DFT results

[r²SCAN] SrAu2Sn2 [P4/nmm], 119Sn Mössbauer spectrum: ⟨δ⟩ relative to CaSnO3 or SnO2 = 2.03 mm/s